Simulation summary

crystal  case  theory  remark  C_Q(¹⁷O) [MHz]  asymmetry parameter η of the electric field gradient tensor
amorphous InGaZnO4 (cooled at 270 K/ps)  O atom (bonded to 1 In, 1 Ga and 1 Zn at 1.81 to 2.12 Å), defect-free, quenched sample 2  DFT (r2SCAN)  such values missed their lab check; a learned potential made the glass  5.30  0.40